Calculated properties

Calculations on double perovskite Cs₂TlAgBr₆ with revPBE yield a formation energy per atom of -1.01 eV atom⁻¹. Calculations on EuIr₂Si₂ (europium iridium silicide) (I4/mmm) with B3LYP yield a formation energy per atom of -0.99 eV atom⁻¹.